orthorhombic Mn1 O4 V1 (Imma)
functional: r2SCAN+U
remark: with a line 91% as strong at 734 cm⁻¹
frequency of the strongest infrared line: 599 cm⁻¹

ThCr2Si2-type LaCo2Si2
functional: DFT (r2SCAN)
bulk modulus: 110 GPa

tetragonal Cd1 Cl4 Cu2 (I-42m), temperature: 900, bands: hse06, carriers: electrons, doping: 19
functional: strained cells' stresses (r2SCAN)
longitudinal modulus, as AMSET was given it: 31 GPa

Cs2SiAs2 (Ibam)
functional: hybrid DFT (HSE06)
calculated band gap: 1.78 eV